Computed values

Crystal; System; Method; Remark; Log10 of the desorption rate constant in s⁻¹ (200 °C); Log10 of the desorption rate constant in s⁻¹ (300 °C); Log10 of the desorption rate constant in s⁻¹ (400 °C)
Ti(CH3)Cl3 adsorbed on the Si-terminated C54 TiSi2(111) surface; -; detailed balance with unit sticking on r²SCAN+rVV10//rev-vdW-DF2; "the same calculation in rev-vdW-DF2 missed its lab check on binding energies; some starts fell apart, so it may be short-lived"; 7.3; 9.1; 10.3
cyclo-CH(CH3)CH2CH2CH2CH2CH2 adsorbed on Mo(110); -; detailed balance with unit sticking on rev-vdW-DF2; this method missed its lab check on binding energies; 8.3; 9.7; 10.6
Ru(dmbd)(CO)3 adsorbed on Ru(0001); dmbd: 2,3-dimethylbutadiene; detailed balance with unit sticking on r²SCAN+rVV10//rev-vdW-DF2; "the same calculation in rev-vdW-DF2 missed its lab check on binding energies; a ligand is bound by another atom than usual; some starts fell apart, so it may be short-lived"; -26.7; -18.5; -12.8
CH3 adsorbed on Al-terminated Al3Ti(110); -; detailed balance with unit sticking on optB88-vdW//rev-vdW-DF2; the same calculation in rev-vdW-DF2 missed its lab check on binding energies; -4.4; -1.0; 1.3
RhF3 on Rh(111); -; detailed balance with unit sticking on RPBE//rev-vdW-DF2; "the same calculation in rev-vdW-DF2 missed its lab check on binding energies; some starts fell apart, so it may be short-lived"; -8.1; -3.6; -0.5
SiClF3 on Si-terminated hexagonal MoSi2(10-11); -; detailed balance with unit sticking on optB88-vdW//rev-vdW-DF2; the same calculation in rev-vdW-DF2 missed its lab check on binding energies; 12.3; 12.8; 13.1
SiCl2 on Ru/Si-terminated RuSi(110) (CsCl prototype); -; detailed balance with unit sticking on RPBE//rev-vdW-DF2; the same calculation in rev-vdW-DF2 missed its lab check on binding energies; -1.5; 1.6; 3.8
AlHCl2 adsorbed on Ir(111); -; detailed balance with unit sticking on optB88-vdW//rev-vdW-DF2; "the same calculation in rev-vdW-DF2 missed its lab check on binding energies; a bond is so stretched that an adsorbate may be little more than its pieces"; -14.1; -8.7; -5.0
Co(EtCp)2 adsorbed on Si-terminated CoSi2(111); -; detailed balance with unit sticking on rev-vdW-DF2; this method missed its lab check on binding energies; 1.0; 4.1; 6.3
CH3NH2(ads) on NiAl(110) with Al/Ni termination; -; detailed balance with unit sticking on r²SCAN+rVV10//rev-vdW-DF2; the same calculation in rev-vdW-DF2 missed its lab check on binding energies; 4.8; 6.8; 8.1
HN(CH3)2 adsorbed on Si-terminated Mo3Si(110); -; detailed balance with unit sticking on r²SCAN+rVV10//rev-vdW-DF2; the same calculation in rev-vdW-DF2 missed its lab check on binding energies; 4.5; 6.7; 8.2
POF3 on Co(0001); -; detailed balance with unit sticking on optB88-vdW//rev-vdW-DF2; "the same calculation in rev-vdW-DF2 missed its lab check on binding energies; some starts fell apart, so it may be short-lived"; 11.8; 12.4; 12.7
Al(CH3CH(CH2)CH3)2Cl surface species on the Al-terminated (110) facet of Al3Ta; -; detailed balance with unit sticking on r²SCAN+rVV10//rev-vdW-DF2; "the same calculation in rev-vdW-DF2 missed its lab check on binding energies; a pose with a barely broken bond is lower; some starts fell apart, so it may be short-lived"; -0.9; 2.5; 4.9
CH3CH2CH3 adsorbed on δ-Ni2Si(100) (b < a < c setting) with Ni termination; -; detailed balance with unit sticking on rev-vdW-DF2; this method missed its lab check on binding energies; 10.4; 11.3; 11.9